DFT results

With PBEsol (partly with r²SCAN force constants) + T-matrix and Boltzmann transport, we obtain for the Si_i defect in sapphire (aluminum(III) oxide) (charge +2, no free-carrier scattering, 1e20 defects/cm³) (remark: the same calculation in r2SCAN missed its lab check on dopants that give free carriers; the defect's scattering is probably a little low) an average phonon-defect relaxation rate 1/τ at 2 THz, force-constant change only of 3.1 ns⁻¹, an average phonon-defect relaxation rate 1/τ at 3 THz, force-constant change only of 19 ns⁻¹, an average phonon-defect relaxation rate 1/τ at 4 THz, force-constant change only of 90 ns⁻¹, an average phonon-defect relaxation rate 1/τ at 6 THz, force-constant change only of 370 ns⁻¹, an average phonon-defect relaxation rate 1/τ at 8 THz, force-constant change only of 300 ns⁻¹ and an average phonon-defect relaxation rate 1/τ at 12 THz, force-constant change only of 280 ns⁻¹.
With PBEsol (partly with r²SCAN force constants) + T-matrix and Boltzmann transport, we obtain for interstitial P in zinc-blende AlAs (F-43m) (charge -1, no free-carrier scattering, 1e20 defects/cm³) (remark: the same calculation in r2SCAN missed its lab check on dopants that give free carriers; the defect's scattering is probably a little low; from a small supercell, whose images affect the defect strongly) an average phonon-defect relaxation rate 1/τ at 0.5 THz, force-constant change only of 0.10 ns⁻¹, an average phonon-defect relaxation rate 1/τ at 1 THz, force-constant change only of 2.5 ns⁻¹, an average phonon-defect relaxation rate 1/τ at 1.5 THz, force-constant change only of 29 ns⁻¹, an average phonon-defect relaxation rate 1/τ at 2 THz, force-constant change only of 100 ns⁻¹, an average phonon-defect relaxation rate 1/τ at 3 THz, force-constant change only of 86 ns⁻¹ and an average phonon-defect relaxation rate 1/τ at 4 THz, force-constant change only of 82 ns⁻¹.
Calculations on the Fe_C defect in 4H-carborundum (P63mc) (4H polytype, quasi-cubic (k) C site, charge +1, 1 unpaired electron, Fe relaxed off the site, like an interstitial beside a vacancy, no free-carrier scattering, 1e20 defects/cm³) with PBEsol (partly with r²SCAN force constants) + T-matrix and Boltzmann transport (remark: the same calculation in r2SCAN missed its lab check on dopants that give free carriers; the defect's scattering is probably a little low; leaves out scattering by the defect's spin or reorientation; from a small supercell, whose images affect the defect strongly) yield an average phonon-defect relaxation rate 1/τ at 2 THz, force-constant change only of 1.2 ns⁻¹, an average phonon-defect relaxation rate 1/τ at 3 THz, force-constant change only of 11 ns⁻¹, an average phonon-defect relaxation rate 1/τ at 4 THz, force-constant change only of 160 ns⁻¹, an average phonon-defect relaxation rate 1/τ at 6 THz, force-constant change only of 150 ns⁻¹, an average phonon-defect relaxation rate 1/τ at 8 THz, force-constant change only of 140 ns⁻¹ and an average phonon-defect relaxation rate 1/τ at 12 THz, force-constant change only of 150 ns⁻¹.
Calculations on the Pt_i defect in β-trisilicon tetranitride (neutral, 1e20 defects/cm³) with PBEsol (partly with r²SCAN force constants) + T-matrix and Boltzmann transport (remark: the same calculation in r2SCAN missed its lab check; the change in the bonds probably reaches beyond the atoms calculated; this method makes the pure crystal's conductivity far too high) yield an average phonon-defect relaxation rate 1/τ at 2 THz, force-constant change only of 0.29 ns⁻¹, an average phonon-defect relaxation rate 1/τ at 3 THz, force-constant change only of 4.5 ns⁻¹, an average phonon-defect relaxation rate 1/τ at 4 THz, force-constant change only of 12 ns⁻¹, an average phonon-defect relaxation rate 1/τ at 6 THz, force-constant change only of 96 ns⁻¹, an average phonon-defect relaxation rate 1/τ at 8 THz, force-constant change only of 92 ns⁻¹ and an average phonon-defect relaxation rate 1/τ at 12 THz, force-constant change only of 110 ns⁻¹.
Calculations on the Zr_Zn defect in ZnInGaO4 (IGZO) (R3m) (ordered model, charge +2, no free-carrier scattering, 1e20 defects/cm³) with PBEsol (partly with r²SCAN force constants) + T-matrix and Boltzmann transport (remark: the same calculation in r2SCAN missed its lab check on dopants that give free carriers; the defect's scattering is probably a little low; the real, disordered material conducts heat much less well) yield an average phonon-defect relaxation rate 1/τ at 0.5 THz, force-constant change only of 0.014 ns⁻¹ and an average phonon-defect relaxation rate 1/τ at 1.5 THz, force-constant change only of 1.6 ns⁻¹.
With r²SCAN + T-matrix and Boltzmann transport, we obtain for interstitial Al in wurtzite GaN (P63mc) (charge +1, no free-carrier scattering, 1e20 defects/cm³) (remark: this method missed its lab check on dopants that give free carriers; the defect's scattering is probably a little low) an average phonon-defect relaxation rate 1/τ at 1 THz, force-constant change only of 0.28 ns⁻¹, an average phonon-defect relaxation rate 1/τ at 1.5 THz, force-constant change only of 5.8 ns⁻¹, an average phonon-defect relaxation rate 1/τ at 2 THz, force-constant change only of 230 ns⁻¹, an average phonon-defect relaxation rate 1/τ at 3 THz, force-constant change only of 18 ns⁻¹, an average phonon-defect relaxation rate 1/τ at 4 THz, force-constant change only of 66 ns⁻¹ and an average phonon-defect relaxation rate 1/τ at 6 THz, force-constant change only of 98 ns⁻¹.